## anti-Ruddlesden–Popper Ca$_{4}$Bi$_{2}$O
G0W0 from HSE06 with spin-orbit coupling results
E$_{inv}$ (G0W0, negative for inverted bands): 1.87 eV
G₀W₀ margin of the topological class: 1.87 eV

## Bi$_{2}$Sn$_{3}$Te$_{6}$ in No. 166
G0W0 from HSE06 with spin-orbit coupling results
E$_{inv}$ (G0W0, negative for inverted bands): 0.05 eV
G₀W₀ margin of the topological class: 0.05 eV

## AgIn$_{3}$As$_{2}$S$_{2}$ in No. 115
G0W0 from HSE06 with spin-orbit coupling results
E$_{inv}$ (G0W0, negative for inverted bands): 0.91 eV
G₀W₀ margin of the topological class: 0.91 eV

## LaAsTe in No. 62
G0W0 from HSE06 with spin-orbit coupling results
E$_{inv}$ (G0W0, negative for inverted bands): 0.62 eV
G₀W₀ margin of the topological class: 0.62 eV

## BiO$_{2}$ in No. 15
G0W0 from HSE06 with spin-orbit coupling results
E$_{inv}$ (G0W0, negative for inverted bands): 3.46 eV
G₀W₀ margin of the topological class: 3.46 eV

## Sc$_{2}$GaAs in No. 63
G0W0 from HSE06 with spin-orbit coupling results
E$_{inv}$ (G0W0, negative for inverted bands): -0.45 eV
G₀W₀ margin of the topological class: 0.19 eV